When Be migration by the interstitial mechanism in rutile GeO2 (space group P42/mnm) (path: the lowest for long-range travel along one line, charge +2) is calculated with hybrid DFT (HSE06) (remark: not checked against measurements), the lowest eigenvalue of the saddle-point elastic dipole tensor relative to the orientation-averaged ground state (positive for lattice expansion) is -3.1 eV, the intermediate principal value of the saddle-point elastic dipole tensor relative to the orientation-averaged ground state (positive = expansive) is 0.5 eV and the max. principal value of the migration dipole tensor, transition state minus orientational average of the ground state (> 0 for expansion) is 3.4 eV.
When Ru at the coincidence interface of Cu(111) with two sheets of 2H-MoS2 (one solute atom per 1.04 nm², matched at 19:12 surface cells, rotated by 6.6°, MoS2 strained by -0.2% and -0.2%) is calculated with r²SCAN+rVV10 (remark: the same calculation in r2SCAN missed its lab check; an idealized interface, with no sites tried inside the MoS2), the Δ(2γ_int) per solute atom in the Rice-Wang model, solute on the Cu fracture surface (negative = embrittling) is 0.59 eV and the ΔW_sep (solute on the Cu fracture surface) is 0.09 J/m2.
When the reaction MoH2Cp2* → MoH2(cyclo[CCHCHCHCH])(Cp)* + H* on Mo(321) precovered with 10.8 NH per nm² (1.67 nm² cell) is calculated with rev-vdW-DF2 (remark: this method missed its lab check on clean surfaces' barriers; it binds differently on the clean surface), the transition-state energy relative to that on the clean surface, both referenced to the gas phase is 4.63 eV.
When gaseous SnCpMe3 (name: (cyclopentadienyl)trimethyltin) is calculated with G0W0@ωB97X-D3(BJ)//ωB97X-D3(BJ) (remark: not checked against measurements), the binding energy of occupied level 2 counted down from the HOMO, degenerate levels counted once is 8.9 eV, the binding energy of occupied level 3 counted down from the HOMO, degenerate levels counted once is 10.2 eV, the binding energy of occupied level 4 counted down from the HOMO, degenerate levels counted once is 11.8 eV, the binding energy of occupied level 5 counted down from the HOMO, degenerate levels counted once is 12.6 eV, the binding energy of occupied level 6 counted down from the HOMO, degenerate levels counted once is 13.4 eV and the binding energy of occupied level 7 counted down from the HOMO, degenerate levels counted once is 13.9 eV.
We ran r²SCAN+rVV10 on one NO molecule in SiO₂ (amorphous, low density) (at one cell's bottleneck, in a ring of 8 Si and 8 O atoms, centred 2.39 Å from the nearest atom of the undisturbed glass, closest contact N to O 2.58 Å, at the transition state) (remark: the glass is a bond-switching model; the search can miss sites where the gas takes an electron or reacts) and found that its highest harmonic frequency of the guest (host atoms fixed) is 1970 cm⁻¹, its rigid-host harmonic frequency ω of guest mode 2 (in descending order of frequency) is 230 cm⁻¹, its 3rd highest guest harmonic frequency in the frozen-host approximation is 200 cm⁻¹, its harmonic vibrational frequency of the guest's 4th highest mode with the glass atoms frozen is 160 cm⁻¹ and its harmonic vibrational frequency of the guest's 5th highest mode with the glass atoms frozen is 140 cm⁻¹.
We ran transition-state theory on rev-vdW-DF2 with r²SCAN+rVV10's prefactor on Pt₁/h-BN monolayer (single adatom) (remark: the same calculation in r2SCAN+rVV10 missed its lab check on barriers) and found that its jump rate per path along the easiest diffusion direction at 25 °C is 0.94 s⁻¹, its jump rate per path along the easiest diffusion direction at 100 °C is 270 s⁻¹, its jump rate per path along the easiest diffusion direction at 250 °C is 170000 s⁻¹ and its jump rate per path along the easiest diffusion direction at 400 °C is 6.3e+06 s⁻¹.
We ran DFT (r2SCAN) on the B_Si–N_O center in hafnon (hafnium silicate) (in its lowest form at each charge) (remark: the pair may not be bound; not checked against measurements) and found that its lowest eigenvalue of the elastic dipole tensor in charge state -2, with the Fermi level at the VBM (positive for lattice expansion) is -3.9 eV, its elastic dipole tensor, middle principal component, q = -2, E_F at VBM, positive if the defect expands the lattice is -2.8 eV and its highest elastic dipole principal value for the defect with charge -2, Fermi level at the top of the valence band (expansion positive) is -1.7 eV.
When the reaction Co(CO)3(NO)* → Co(CO)3* + NO* on Si-terminated CoSi2(111) precovered with 8.1 H per nm² (1.12 nm² cell) is calculated with r²SCAN+rVV10//rev-vdW-DF2 (remark: the same calculation in rev-vdW-DF2 missed its lab check on clean surfaces' barriers; counts from the reactant's rearranged layer; the top may be too high, as its layer is in a higher form than the reactant's; the clean surface's value is doubtful; DFT didn't follow the whole path; it binds differently on the clean surface), the transition-state energy relative to that on the clean surface, both referenced to the gas phase is -0.26 eV.
When the surface reaction Si₃H₈* + Cl* → SiH₃SiH₂SiH₂* + HCl* on an Ni/Si-terminated NiSi(111) slab precovered with 6.9 Cl adatoms per nm² (1.16 nm² cell) is calculated with harmonic transition-state theory on rev-vdW-DF2 (remark: this method missed its lab check on clean surfaces' barriers; an adsorbed state may be short-lived; the layer rearranges into a higher form than its reference, and a lower one may exist; the surface itself rearranges), the 200 °C forward rate constant per site at unit coverages, log10(k/s⁻¹) is 1.2, the 300 °C forward rate constant per site at unit coverages, log10(k/s⁻¹) is 3.2 and the 400 °C forward rate constant per site at unit coverages, log10(k/s⁻¹) is 4.6.
When the reaction CH₃OH* → CH₃* + OH* on Ir(111) precovered with 1.9 (Cp) per nm² (1.61 nm² cell) is calculated with optB88-vdW//rev-vdW-DF2 (remark: the same calculation in rev-vdW-DF2 missed its lab check on clean surfaces' barriers; the layer has a lower arrangement that the search missed; it binds differently on the clean surface; the clean surface's cell may differ in width), the transition-state energy relative to that on the clean surface, both referenced to the gas phase is -0.17 eV.
We ran r²SCAN on r²SCAN+rVV10 geometries on a C atom (in C6H14O2Ti; bonded to H, O and 2 C; one of 2 alike) of the adsorbed product of the step O-H* + O-Ti(OiPr)3* → (O)2Ti(OiPr)2* + iPrOH (earlier: Ti(OiPr)4 binds at O-H and loses OiPr as iPrOH) on a-InGaZnO₄ (6.9 OH/nm²) (coverage 0.86 per nm²) (remark: one small patch, and a learned potential made the glass; the surface is metastable, as it has a lower form; the product may have lower forms) and found that its Bader atomic charge q(C) in the electronic ground state is 0.58 e, its Bader charge of C with the core hole (hole charge included) is -0.51 e, its gain in QTAIM electron population of the adsorbate due to the core hole (exaggerates the charge transfer) is 0.17 and its highest minus lowest initial-state C 1s core-level shift (CLS) among like atoms is 0.08 eV.
When an In atom (with a share of the trapped electrons; neighbours O at 2.10, 2.12, 2.15 and 2.24 Å; nearest metal Ga at 2.62 Å; 5.06 Å from the defect) at interstitial H (charge -1; as a hydroxyl; nearest metals In at 2.5 Å, Ga at 2.6 Å, Ga at 2.6 Å, In at 3.0 Å and Ga at 3.2 Å) in indium gallium oxide (amorphous, 1 In per 5 Ga) is calculated with LAK ΔSCF on r²SCAN geometries (remark: not checked against measurements; a learned potential made the glass; metals trap two of the electrons, and in HSE06 such forms are almost never as stable as charge +1; without the cell's charged background, about 0.2 eV higher per unit of positive charge), the In 3d core-level binding energy shift relative to the In average in the defect-free film is -0.68 eV.